* Cu₆In₃Al₂GaO₁₂ (P-31m): RPBE+D3 calculated band gap 0.62 eV
* β-gallium nitride: r2SCAN+D3(BJ) calculated smallest valence-to-conduction band gap at the same k-point 2.242 eV [measured: band gap = 3.3 eV (zincblende, direct)]
* AlGa2N3 (Cmc21): GGA-PBEsol lowest optical phonon frequency at Γ (imaginary shown as negative) 151.5 cm-1, one-third of the trace of the high-frequency dielectric tensor 5.330, directionally averaged long-wavelength refractive index 2.309
* scandium tantalate (P-4m2): GGA-PBE lowest optical phonon frequency at Γ (imaginary shown as negative) -137.7 cm-1
* CrMn₂GaN (P4/mmm): DFT-LDA formation energy from the elements -0.47 eV/atom
* GeSb₂SeTe₃, ultrathin sheet, +1.2% in-plane uniaxial strain perpendicular to the shortest lattice vector: DFT-LDA (remark: doubtful) ionization energy 5.75 eV
* ordered HfSSe₀.₅Te₀.₅ (P3m1): PBE+D3(BJ) volume 23.8 Å3/atom
* zinc-blende AlP (F-43m): PBE+D3 calculated band gap 1.67 eV [measured: band gap = 2.43 eV]